DFT results

Compound  Symmetry  Functional  Remark  Result
NiMn2S4  Fd-3m  the RPA on a reaction (on r2SCAN's orbitals, with some energies from r2SCAN)  from its rivals  average discharge voltage to a 0.05 V cutoff vs. Li metal (RPA) 1.73 V
CePd2Sn2  P21/m  DFT-r2SCAN  -  enthalpy of formation -0.80 eV atom⁻¹
tetragonal CuHg2GaS4  I-4, No. 82  DFT-r2SCAN  -  theoretical electronic band gap 0.17 eV
pyrazine (C4H4N2)  -  r2SCAN+rVV10  -  density 1.40 g/cm³; energy above the lowest-energy combination of other phases 265 meV atom⁻¹; cohesive energy (E_coh) 4.92 eV atom⁻¹